{"formula": "Cd₃HgS₂Se₂", "sg": "Pmm2", "case": "+1.5% (100) biaxial strain", "xc": "DFT (PBEsol)", "first-shell Hg bond distance (max.) [Å]": 2.661, "strain along the (100) plane normal [%]": -1.494}
{"formula": "HgPb₆Se₈Zn", "sg": "P2/m", "case": "-1.2% (001) biaxial strain", "xc": "DFT (PBE)", "first-shell Hg bond distance (max.) [Å]": 2.547, "strain along the (001) plane normal [%]": 0.735}
{"formula": "Hg₂K", "sg": "Imma", "case": "+1.2% uniaxial strain parallel to [100]", "xc": "DFT (PBE)", "first-shell Hg bond distance (max.) [Å]": 3.247, "average Poisson strain [%]": -0.439}
{"formula": "HgSe₆Zn₅", "sg": "Pm", "case": "+1% (001) biaxial strain", "xc": "DFT (r2SCAN)", "first-shell Hg bond distance (max.) [Å]": 2.648, "strain along the (001) plane normal [%]": -0.677}
{"formula": "CdHgS₄Zn₂", "sg": "Cm", "case": "-3.6% (010) biaxial strain", "xc": "DFT (r2SCAN)", "first-shell Hg bond distance (max.) [Å]": 2.525, "strain along the (010) plane normal [%]": 4.320}
{"formula": "Hg₃MgS₃Se", "sg": "Pm", "case": "+2% (001) biaxial strain", "xc": "DFT (PBE)", "first-shell Hg bond distance (max.) [Å]": 2.696, "strain along the (001) plane normal [%]": -2.126}
{"formula": "Cd₅Hg₃Te₈", "sg": "Pm", "case": "+3% (010) biaxial strain", "xc": "DFT (LDA)", "first-shell Hg bond distance (max.) [Å]": 2.835, "strain along the (010) plane normal [%]": -2.884}
{"formula": "GeHgLi₂O₄", "sg": "C222₁", "case": "+1.5% uniaxial strain parallel to [010]", "xc": "DFT (PBEsol)", "first-shell Hg bond distance (max.) [Å]": 2.291, "average Poisson strain [%]": -0.502}
{"formula": "HgTe₄Zn₃", "sg": "Amm2", "case": "-1% uniaxial strain parallel to [010]", "xc": "DFT (PBEsol)", "first-shell Hg bond distance (max.) [Å]": 2.772, "average Poisson strain [%]": 0.302}
{"formula": "Cd3Hg2S2Te3", "sg": "Cm", "case": "+3% biaxial strain in the (001) plane", "xc": "DFT (LDA)", "first-shell Hg bond distance (max.) [Å]": 2.807, "strain along the (001) plane normal [%]": -4.290}
{"formula": "CdHg₂S₅Zn₂", "sg": "Imm2", "xc": "DFT (r2SCAN)", "first-shell Hg bond distance (max.) [Å]": 2.565}
{"formula": "beta-Hg₂MoO₄", "sg": "P2₁/c", "case": "+0.8% uniaxial strain parallel to [001]", "xc": "r²SCAN+D3(BJ)", "first-shell Hg bond distance (max.) [Å]": 2.213, "average Poisson strain [%]": -0.306}
{"formula": "Hg3Zn5S8", "sg": "Pm", "case": "+1% uniaxial strain along [010]", "xc": "DFT (LDA)", "first-shell Hg bond distance (max.) [Å]": 2.513, "average Poisson strain [%]": -0.333}
{"formula": "Cd₂Hg₂STe₃", "sg": "Pm", "case": "-1.2% (100) biaxial strain", "xc": "DFT (PBEsol)", "first-shell Hg bond distance (max.) [Å]": 2.827, "strain along the (100) plane normal [%]": 1.674}
{"formula": "Cd₂HgSe₄Zn", "sg": "Cm", "case": "+1% (001) biaxial strain", "xc": "DFT (PBE)", "first-shell Hg bond distance (max.) [Å]": 2.723, "strain along the (001) plane normal [%]": -1.155}
{"formula": "Hg₆O₇Si₂", "sg": "C2/m", "case": "+1% (010) biaxial strain", "xc": "DFT (PBEsol)", "first-shell Hg bond distance (max.) [Å]": 2.177, "strain along the (010) plane normal [%]": -1.891}